compound; symmetry; system; method; remark; result; experiment
Ca2PbF6; Pnma; -; HSE06; -; calculated Eg^dir 6.19 eV; -
W2MoN3; P4mm; (001) surface, slab: large; r2SCAN; -; adsorption energy E_ads of O at the r2SCAN level -0.87 eV; -
Zr8Tl5C6; P2/m; -; r2SCAN; -; "crystallographic density Dx 8.68 g/cm^3; signed distance to the hull of all other phases (positive above) 83 meV/atom; cohesive energy (E_coh) 6.02 eV atom⁻¹; Fermi-level density of states 0.29 per eV per atom"; -
TiB2O5; Pbcn; -; r2SCAN; -; E_form -2.8 eV atom⁻¹; -
BS; C2/m; -; HSE06; -; calculated Eg^dir 3.60 eV; -
ScTi2N3; I4/mmm; -; r2SCAN; -; magnetic moment per atom 0.0 μ_B/atom; -
Ca2BeN2; I4/mmm; -; r2SCAN; -; volume per atom 14 Å^3/atom; -
4H-SiC; P63mc; (10-16) surface; r2SCAN; may be polar; γ_surf 3.5 J/m²; SiC (hexagonal, P63mc): mean surface energy 3 J/m²
Ta3AsS6; P63; -; r2SCAN; -; volume per atom 19 Å^3/atom; -
Ag2CdSnSe2S2; P2/m; -; r2SCAN+rVV10; -; volume per atom 21 Å^3/atom; -
Ca2YAgTe4; I4/mmm; -; r2SCAN+rVV10; -; "crystallographic density Dx 5.37 g/cm^3; signed distance to the hull of all other phases (positive above) 48 meV/atom; cohesive energy (E_coh) 4.20 eV atom⁻¹"; -
Ti2Fe4AlSb; P4/mmm; -; BEEF-vdW; -; "crystallographic density Dx 7.47 g/cm^3; signed distance to the hull of all other phases (positive above) -22 meV/atom"; -
CdZn2BeTe4; I-42m; H_i defect; the study of a defect (r2SCAN+rVV10, against HSE06's band edges); -; defect formation energy (DFE) with EF at the center of the band gap, under defect-favoring growth conditions 1.82 eV; -
PbCu4Au3O12; Im-3; -; r2SCAN; -; magnetic moment per atom 0.0 μ_B/atom; -
Na3CaOF3; Pm-3m; -; r2SCAN; -; "crystallographic density Dx 2.98 g/cm^3; signed distance to the hull of all other phases (positive above) 261 meV/atom; cohesive energy (E_coh) 4.11 eV atom⁻¹"; -
Ba4Mn3Hf(PO4)8; C2/m; (401) surface; r2SCAN+U; may be polar; γ_surf 0.9 J/m²; -
Sr2ZrGeO6; R-3; -; r2SCAN; -; calculated bandgap energy 5.0 eV; -
Mg3Ni3Al2; R-3m; (01-15) surface, no spin; r2SCAN; -; γ_surf 1.6 J/m²; -
BaLa8; P-3; -; r2SCAN+rVV10; -; "crystallographic density Dx 5.77 g/cm^3; cohesive energy (E_coh) 4.01 eV atom⁻¹; Fermi-level density of states 0.97 per eV per atom"; -
BaAl2ThO6; P-1; -; r2SCAN; -; "crystallographic density Dx 5.55 g/cm^3; signed distance to the hull of all other phases (positive above) 194 meV/atom; cohesive energy (E_coh) 6.60 eV atom⁻¹"; -
SnNbO4; Cm; -; r2SCAN; -; bulk modulus 157 GPa; -
La6Rh5; Pnnm; (123) surface; r2SCAN; -; work function φ 2.9 eV; -
HfPt5Sn; P4/mmm; (113) surface; LDA; -; work function φ 5.3 eV; -
guanajuatite (Bi2Se3); -; -; r2SCAN+rVV10; -; E_form -0.4 eV atom⁻¹; Bi2Se3 (R-3m): formation enthalpy -139.95 kJ/mol